DFT results

r2SCAN+rVV10 run on a-Si₀.₆₈Al₀.₁₈Ca₀.₁₄O₁.₁₈N₀.₃₉₃ (remark: a learned potential made the glass) finished: isochoric specific heat capacity from harmonic phonons at 500 K = 0.952 kJ/(kg K), isochoric specific heat capacity from harmonic phonons at 600 K = 1.01 kJ/(kg K)
r²SCAN run on amorphous 61.5Nb₂O₅-12.8Ta₂O₅-9.2Ga₂O₃-16.5TiO₂ (mol%) (remark: a learned potential made the glass) finished: static dielectric constant ε0 = 18.667